First-principles data

r2SCAN predicts that trigonal calcium magnesium copper arsenide (Ca<sub>3</sub>Mg<sub>2</sub>Cu<sub>2</sub>As<sub>4</sub>) [P-3m1, no. 164] has a lattice constant a of 4.235 Å, a lattice constant c of 15.07 Å, a density of 4.227 g/cm³ and a mean distance to the nearest neighbour of 2.668 Å.
r2SCAN gives orthorhombic Ag<sub>2</sub>TiSeTe<sub>2</sub> [Cmc2<sub>1</sub>, no. 36] a lattice constant a of 13.07 Å, a lattice constant b of 7.387 Å, a lattice constant c of 7.296 Å, a density of 5.636 g/cm³, a mean distance to the nearest neighbour of 2.580 Å and a mean distance from Se to its 4 nearest neighbours of 2.584 Å.
r2SCAN gives monoclinic K<sub>2</sub>ScSbTe<sub>3</sub>S [Pm, no. 6] ([001] axis strained uniaxially by -1.2%) a lattice constant a of 7.620 Å, a lattice constant b of 4.240 Å, a lattice constant c of 8.225 Å, a density of 4.297 g/cm³, a mean distance to the nearest neighbour of 2.942 Å and a shortest distance from Sb to its first shell of neighbours of 2.896 Å.
r2SCAN predicts that rhombohedral NaCaCdInBr<sub>6</sub> [R3, no. 146] has a lattice constant a of 7.585 Å, a lattice constant c of 19.31 Å, a density of 3.986 g/cm³ and a mean distance to the nearest neighbour of 2.864 Å.